Simulation summary

Formula & Symmetry & Functional & Rh 4d orbital occupancy per atom & Rh 4d-band center vs. VBM (occupied states) [eV] & O 2p orbital occupancy per atom & O 2p-band center vs. VBM (occupied states) [eV] \\
\hline
BiNiRhO6 & P42nm & r2SCAN+U & 6.7 & -3.87 & 4.9 & -2.99 \\